{"compound": "fluorinated α-Al2O3(0001), with 15.3 bridging F per nm²", "system": "recoil ejection of AlF from the surface, kick along the outward normal to the group AlF as a whole with ligands that it shared with its neighbours, which has 3 Al-O, 2 Al-F and 1 F-Al bonds to the surface and whose Al lies 0.84 Å below the highest atom, 1.37 nm² cell at 0 K, one trajectory after a recoil of 7.416 eV, the departing fragment being the kicked atoms with any ligands that hung on them, less any that have broken away", "method": "r²SCAN molecular dynamics", "remark": "may be off, as the trajectory didn't conserve energy well", "upward displacement of the departing fragment at t = 154.67 fs [Å]": 3.51}
{"compound": "initially bare monoclinic HfO2(-111), then modified (O replaced by 2 Br: 5.3 per nm²)", "system": "recoil ejection of HfBr2 from the surface, kick along the outward normal to the group HfBr2 as a whole, which has 3 Hf-Br and 1 Hf-O bonds to the surface and whose Hf lies 2.07 Å below the highest atom, 1.31 nm² cell at 0 K, one trajectory after a recoil of 12.2 eV, the departing fragment being the kicked atoms with any ligands that hung on them, less any that have broken away", "method": "r²SCAN molecular dynamics", "remark": "may be off, as the trajectory didn't conserve energy well", "upward displacement of the departing fragment at t = 220.09 fs [Å]": 3.51, "upward displacement of the departing fragment at t = 272.49 fs [Å]": 4.01, "upward displacement of the departing fragment at t = 326.73 fs [Å]": 4.50}